formula & space group & system & functional & result \\
\hline
ScHf2Zr4Ti & P4/mmm, No. 123 & point defect Sc_Hf^{×} (next to 4 Ti and 8 Zr), 32-atom cell & DFT-PBEsol & mean density of states in a window of roughly ±0.4 eV centred on E_F 1.424 states/eV per atom \\
CsCl-type PdIn & - & - & rev-vdW-DF2 & mean density of states in a window of roughly ±0.4 eV centred on E_F 0.380 states/eV per atom \\
Ba2SnGe & P21/m, No. 11 & point defect V_Ge^{×}, 32-atom cell & DFT-HSE06 & mean density of states in a window of roughly ±0.4 eV centred on E_F 0.378 states/eV per atom \\
Hf4Ti2Si3Ge & Amm2 & - & DFT-r2SCAN & mean density of states in a window of roughly ±0.4 eV centred on E_F 0.716 states/eV per atom; Voigt–Reuss–Hill shear modulus 107.0 GPa; polycrystalline Young's modulus (Hill) 260.0 GPa; ΔH_mix relative to Hf2TiSi2 (P4/mbm) and Hf2TiGe2 (P4/mbm) 0.773 meV/atom; Poisson's ratio (Voigt–Reuss–Hill average) 0.215; polycrystalline longitudinal elastic wave velocity v_l 5.637 km s⁻¹ \\